Simulation summary

Al self-adatom on Al(111) with 25 at.% In in the outermost layer by transition-state theory on r²SCAN+rVV10 (remark: not checked against measurements; the added element's arrangement is assumed; the prefactor is assumed, and may be tenfold off) → rate constant k_ex(25 °C) per path for exchange with a surface atom 4000 s⁻¹, rate constant k_ex(100 °C) per path for exchange with a surface atom 230000 s⁻¹, rate constant k_ex(250 °C) per path for exchange with a surface atom 2.4e+07 s⁻¹, rate constant k_ex(400 °C) per path for exchange with a surface atom 3.1e+08 s⁻¹
Mo thermal ALD process MoOCl4/NH3/H2 on Mo(110), doses: 10 Pa for 2 s then 100 Pa for 10 s then 100 Pa for 10 s, with 5 s purges by a mean-field microkinetic model on RPBE//rev-vdW-DF2 (worse than guessing on published processes) (remark: this model missed its lab check; saturation is unsure, as dense layers rebuild the surface; no growth of Mo; that may be false, as this functional puts deposition too far uphill) → net Mo gain per ALD cycle at a substrate temperature of 400 °C 0.00 atoms/nm²